First-principles data

## Cr2Hf2VReO16 (P-1, #2)
r2SCAN+rVV10 results
formation energy from the elements: -2.40 eV atom⁻¹

## NaCu2Ta4O12 (Pmmn, #59)
r2SCAN results
largest site-resolved magnetic moment: 0.52 μB
magnetisation μ0M: 0.05 T
unsigned degree of spin polarisation at EF: 100 %
magnetic energy difference ΔE = E_other − EFM (lowest-energy other order): 5 meV per magnetic atom